compound & case & theory & remark & quadrupole coupling C_Q of ¹⁷O [MHz] \\
\hline
a-InGaZnO$_{4}$ obtained at a quenching rate of 3 K ps⁻¹ & O atom (bonded to 1 Ga and 3 Zn; 3.39 Å from the defect) at interstitial H (charge -1; as H on metal; nearest metals Zn at 1.6 Å, Zn at 1.7 Å, Ga at 2.7 Å, In at 2.9 Å and In at 3.3 Å) & LAK on r2SCAN geometries & such values missed their lab check; a learned potential made the glass; usually not the lowest form at this charge & -2.33 \\